With PBEsol, we obtain for SrPb2Te3 (P-3m1) a K_0 of 42 GPa.
Calculations on Au4 In2 Sr1 (I4/mmm, tetragonal) with PET-MAD-S 1.6 (machine-learned potential) yield a K_0 of 74 GPa.
With PBEsol, we obtain for W2 Zr3 (I4/mmm, tetragonal) (lattice fixed to that of Ta3W2) a K_0 of 220 GPa.
With MACE-MPA-0 (machine-learned potential), we obtain for Au2 Ni1 (C2/m, monoclinic) a K_0 of 144 GPa.
With PET-OMat-S (machine-learned potential), we obtain for Bi2 Ca1 Fe1 O6 (R3, rhombohedral) a K_0 of 107 GPa.
Calculations on Ca1 Ni1 Si2 (Cmcm, orthorhombic) with HSE06 yield a K_0 of 101 GPa.
Calculations on Pd1 Ru3 Zr8 (P4/mmm, tetragonal) (lattice fixed to that of Ti8Ru3Pd) with r²SCAN yield a K_0 of 304 GPa.
With PET-OMat-S (machine-learned potential), we obtain for Co1 Ni6 W1 (P4/mmm, tetragonal) a K_0 of 213 GPa.